When Re₂OCl₈ in No. 12 is calculated with r2SCAN+rVV10, the VB1–VB2 splitting in the spin channel of the VBM is 0.08 eV.

When Y₅Mg₄Ru in No. 123 is calculated with r2SCAN, the R at λ = 450 nm is 49 %, the R at λ = 550 nm is 50 %, the R at λ = 633 nm is 52 % and the R at λ = 650 nm is 52 %.

We ran HSE06 on RbCdTiCl₆ in No. 9 and found that its maximum magnitude of the atomic-sphere moment μ(Ti) is 0.83 μB.

When Bi₂Cu₅B₄O₁₄ in No. 2 is calculated with r2SCAN, the minimum B–O interatomic distance is 1.36 Å, the minimum Cu–O interatomic distance is 1.89 Å and the minimum Bi–O interatomic distance is 2.15 Å.

We ran r2SCAN on VCuAu in P4/nmm and found that its largest sphere-integrated spin magnetic moment is 1.28 μB.

We ran r2SCAN+rVV10 on RbInP₂Se₆ in No. 2 and found that its distance to the convex hull is 0.0 meV/atom, its cohesive energy is 3.24 eV per atom and its ρ is 4.44 g/cc.

When Rb2Ce2US6 in C2/m is calculated with r2SCAN+rVV10, the magnetization M is 0.00 Bohr magnetons per atom.

We ran r2SCAN on TiPdP in No. 62 and found that its volume is 14.4 Å^3/atom.

We ran r2SCAN on SrPb₂OsO₆ in No. 14 and found that its Os magnetic moment is 0.92 μB.

We ran r2SCAN+U on Ag₂Mn₂Fe(PO₄)₃ in No. 5 and found that its compression modulus is 123 GPa.

We ran r2SCAN on Zr₄CuInC₂ in No. 187 and found that its ΔE_f is -0.63 eV per atom.

We ran r2SCAN on TiFe₄Al in No. 216 and found that its magnetization M is 1.18 Bohr magnetons per atom.

When C₁₂H₁₈N₂O₂ in No. 14 is calculated with r2SCAN+rVV10, the VB1–VB2 splitting is 0.00 eV.

When lisiguangite (BiCuPtS₃) is calculated with r2SCAN, the electron effective mass along the c axis is 0.39 m0, the electron effective mass m_e* along the b direction is 0.47 m0 and the electron effective mass along the a axis is 1.0 m0.

We ran r2SCAN+rVV10 on KAcTiS4 in P21/m and found that its ΔE_f is -1.93 eV per atom.

We ran r2SCAN on In in No. 139 and found that its elastic stiffness C11 is 50.9 GPa, its elastic stiffness C12 is 32.7 GPa, its elastic stiffness C13 is 42.8 GPa, its elastic stiffness C33 is 41.8 GPa, its elastic stiffness C44 is 3.7 GPa and its elastic stiffness C66 is 5.9 GPa. As measured, it has a C11 of 44.5 GPa (single crystal, 293 K), a C12 of 39.5 GPa (single crystal, 293 K), a C13 of 41.51 GPa (tetragonal, single crystal, 300 K, adiabatic), a C33 of 45.15 GPa (bct, single crystal, 300 K), a C44 of 6.51 GPa (tetragonal, single crystal, 300 K, adiabatic) and a C66 of 12.2 GPa (single crystal, 293 K).

We ran r2SCAN+rVV10 on Cs₂AmCl₈ in No. 12 and found that its VB1–VB2 splitting in the spin channel of the VBM is 0.19 eV.

When FrNa₂TaSe₄ in No. 121 is calculated with r2SCAN+rVV10, the EFG V_zz (Fr) is -5.46 ×10²¹ V/m², the Fr-site field-gradient asymmetry parameter is 0.00, the EFG V_zz (Na) is 1.17 ×10²¹ V/m², the Na-site field-gradient asymmetry parameter is 0.00, the modulus of the sodium nuclear quadrupole coupling e²Qq/h is 2.94 MHz and the highest NQR transition frequency for Na is 1.47 MHz.

We ran r2SCAN on Pd₅SbP in No. 123 and found that its real part of the dielectric constant at a wavelength of 633 nm is 1.5 and its absorptive part ε_2 of the complex permittivity for 633 nm light is 20.

We ran r2SCAN on Ti₅Ru₃ in No. 123 and found that its elastic stiffness C11 is 379 GPa, its elastic stiffness C12 is 93.8 GPa, its elastic stiffness C13 is 109 GPa, its elastic stiffness C33 is 314 GPa, its elastic stiffness C44 is 84.9 GPa and its elastic stiffness C66 is 74.1 GPa.

We ran r2SCAN on Rh₄Zn₃Ge in No. 166 and found that its electronic density of states at the Fermi level N(E_F) is 0.28 per eV per atom.

When Cu₂RhGa in No. 216 is calculated with r2SCAN, the bare Drude plasma energy is 7.05 eV, the lowest plasmon energy ħω_pl is 14.44 eV, the plasmonic quality factor −ε_1/ε_2 at 633 nm is 0.57, the solar-weighted absorptance of an optically thick sample is 33 %, the visible light transmittance of a 10 nm film is 34 % and the average interband contribution to Im(ε) in the 800–2500 nm range is 15.

We ran r2SCAN+rVV10 on LaTh₄Se₅ in No. 12 and found that its DOS at the Fermi level (SOC included) is 0.65 per eV per atom.

When BaCa₂P₂ in No. 164 is calculated with r2SCAN+rVV10 shifted to the HSE06 gap, the ordinary refractive index at 589 nm is 2.87 and the index of refraction along c at a wavelength of 589 nm is 2.82.

When Mg₄PdAg in No. 123 is calculated with r2SCAN, the absorption cross section per unit volume of a small sphere in water from 400 to 700 nm is 15 μm²/μm³ and the absorption cross section per unit volume of a small sphere in water from 700 to 1350 nm is 4.3 μm²/μm³.

When GdOBr in P4/nmm is calculated with r2SCAN+rVV10, the conduction-band effective mass is 3.70 m0.

We ran r2SCAN+rVV10 on AgCuAl₂Te₄ in No. 82 and found that its modulus of elasticity in shear is 21.5 GPa, its Young's modulus E is 57.0 GPa, its ν is 0.33, its ρ is 5.34 g/cc, its bulk modulus of elasticity is 54.4 GPa and its universal anisotropy index (5G_V/G_R + K_V/K_R − 6) is 0.71.

We ran r2SCAN+rVV10 on C₈H₂Ag₅N₅O₉ in No. 2 and found that its volume is 11.9 Å^3/atom.

When SrCr₃(P₂O₇)₂ in No. 14 is calculated with r2SCAN+U, the EFG V_zz (Sr) is 9.56 ×10²¹ V/m², the Sr-site field-gradient asymmetry parameter is 0.58, the modulus of the strontium nuclear quadrupole coupling e²Qq/h is 70.5 MHz and the highest NQR transition frequency for Sr is 11.4 MHz.

We ran r2SCAN+rVV10 on BaSrAg2Sb2 in P-3m1 and found that its volume is 29.5 Å^3/atom.

We ran r2SCAN on SmCuCd in P-62m and found that its imaginary part of the interband dielectric function at 0.5 eV is 76, its imaginary part of the interband dielectric function at 0.75 eV is 50, its imaginary part of the interband dielectric function at 1 eV is 31, its imaginary part of the interband dielectric function at 1.25 eV is 21, its imaginary part of the interband dielectric function at 1.5 eV is 14 and its imaginary part of the interband dielectric function at 2 eV is 18.

When Fr₂Cd₂Te₃ in No. 12 is calculated with r2SCAN+rVV10, the VB1–VB2 splitting is 0.44 eV.